| compound | symmetry | method | remark | mixing enthalpy with respect to Fm-3m Ba2ZrTiO6 and Fm-3m Sr2ZrTiO6 [meV per atom] |
|---|---|---|---|---|
| BaSrZrTiO6 | F-43m | r²SCAN | doubtful: the cell and its end members may not have kept one structure | 4.903 |